Calculated properties

CuGeSiP3 (Cm); MS-B86bl; near-Fermi-level density of states (DOS, window half-width ≈ 0.4 eV) 0.169 states/eV per atom
AlCoRuW (Pmmm, No. 47); BEEF-vdW (remark: doubtful: it includes the strain energy of another functional's geometry); heat of formation -0.17 eV per atom
CdSnTe2 (R3m, No. 160); DFT (LDA); m_e* 0.41 m_0
BiIn3Ag12 (Im-3m, No. 229); PET-OMAD-S (machine-learned potential); Voigt–Reuss–Hill shear modulus 20.26 GPa; VRH Young's modulus 56.61 GPa; elastic tensor component C11 106.3 GPa; elastic tensor component C12 84.31 GPa; elastic tensor component C44 30.45 GPa; isotropic Poisson ratio (VRH) 0.397
BaTiS4 (C2/c), -2% biaxial strain in the (100) plane; DFT-r2SCAN; energy relative to the unstrained structure 5.884 meV per atom; mean in-plane stress σ_∥ (positive = tensile) -1.631 GPa
FePd6Ru (P4/mmm); DFT-PBEsol (remark: doubtful); near-Fermi-level density of states (DOS, window half-width ≈ 0.2 eV) 1.121 states/eV per atom; spin polarization ratio near the Fermi energy -21.80 %; largest local magnetic moment (spin contribution) 3.332 μB
InAl5NAs5 (Pmm2); mTASK; m_e* 0.31 m_0
Ru2PbS6 (P-31m, No. 162); DFT-r2SCAN; length of lattice vector a 6.540 Å; c 4.582 Å; volumetric mass density 5.888 g/cm^3; ⟨d_NN⟩ 2.417 Å